With r2SCAN meta-GGA, we obtain for a silicon substitutional on carbon in Hf3Zr2CN4 in I4mm, #107 (1/5 substitution) a density of states within about 0.4 eV of the Fermi level of 0.272 states/eV per atom.